Calculated properties

Compound, Space group, Case, Functional, Distance between the Al-Al neighbours that the load stretches most (at 10% compressive strain) [Å], Distance between the Al-Al neighbours that the load stretches most (at 12% compressive strain) [Å]
Al, Fm-3m, "under uniaxial compression along [111], all other stress components relaxed", r²SCAN, 2.939, 2.980